Calculated properties

r2SCAN meta-GGA gives Sc2Co2RhSn2 in Cm an electronic density of states near the Fermi level (within about 0.4 eV) of 0.586 states/eV per atom and an alloy formation enthalpy from the R3m parent compounds Sc<sub>2</sub>Rh<sub>3</sub>Sn<sub>2</sub> and Sc<sub>2</sub>Co<sub>3</sub>Sn<sub>2</sub> of 13.13 meV/atom.
HSE06 hybrid DFT gives Ge2Mg2S3Te in Cm a volume of 21.6 Å^3/atom.
DFT (PBEsol) gives the point defect Cd<sub>i</sub><sup>0</sup> in ordered Cd<sub>0.125</sub>Hg<sub>0.125</sub>Zn<sub>0.75</sub>Se in #111 (pure-element reservoirs, 32-atom supercell) a formation energy E<sub>f</sub> of 2.03 eV.
DFT (PBEsol) gives Al<sub>3</sub>Co<sub>20</sub>B<sub>6</sub> in #225 a ΔE<sub>f</sub> of -0.33 eV per atom.